Simulation summary

r²SCAN run on Hf2ReOs in Fm-3m, (311) surface, another cut finished: surface energy per unit area = 2.77 J/m2
r²SCAN run on Ba5NiPd3Cu in Cmc21, (010) surface, no spin finished: work function = 1.96 eV